Computed values

[PBEsol] CaP2S4 in I4/m: heat of formation = -0.3 eV/atom